First-principles data

amorphous SiO2 with an OH coverage of 4.1 nm⁻², etch step (*O)SiF3 + HF(g) → *OH + SiF4(g) (HF breaking the last Si-O back bond; once the site has reacted with 2 HF), initial bond lengths at one Si site: Si–F 1.56, 1.57, 1.57 Å, Si–O 1.60 Å, cell area 1.45 nm²
functional: RPBE//r2SCAN+rVV10
remark: r2SCAN+rVV10 missed its lab check on barriers; a lower path may exist; one patch of a glass that a learned potential made; one site of one small amorphous model; the surface is metastable, as it has a lower form
activation barrier (from the adsorbed state): 1.36 eV